{"formula": "Cu₅SeS₄", "sg": "P-3m1, no. 164", "xc": "r2SCAN+rVV10", "formation enthalpy [eV per atom]": -0.26}
{"formula": "scandium monoboride", "sg": "Pmmm, no. 47", "xc": "r2SCAN", "average volume per atom [Å3/atom]": 13.6}
{"formula": "tungsten molybdenum nitride W₂MoN₅", "sg": "Cm, no. 8", "xc": "r2SCAN", "calculated energy band gap [eV]": 0.14}
{"formula": "VRuAs", "sg": "Pnma", "xc": "PBEsol", "density ρ [g/cm3]": 8.96, "energy relative to competing phases [meV atom⁻¹]": 72, "Fermi-level density of states [per eV per atom]": 0.65}
{"formula": "barium magnesium oxide Ba₂Mg₃O₅", "sg": "Cmc2₁, no. 36", "xc": "r2SCAN+rVV10", "net spin moment [μ_B/atom]": 0.00}
{"formula": "barium iron oxide Ba₃Fe₂O₈", "sg": "C2/m, no. 12", "xc": "r2SCAN", "density ρ [g/cm3]": 5.36, "energy relative to competing phases [meV atom⁻¹]": 22, "atomisation energy per atom [eV per atom]": 5.14}
{"formula": "barium manganese iron fluoride BaMn₃FeF₁₁", "sg": "P6₃, no. 173", "xc": "r2SCAN", "maximum local magnetic moment [Bohr magnetons]": 4.21, "magnetisation μ_0M [T]": 0.52, "energetic preference for ferromagnetism over the lowest-lying alternative ordering [meV per magnetic atom]": -68}
{"formula": "Ga₃CsTe₈Cl₁₂", "sg": "R32, no. 155", "case": "start: HSE06", "xc": "derived from G0W0 from HSE06", "ΔE_g (G₀W₀ − HSE06) [eV]": 1.01}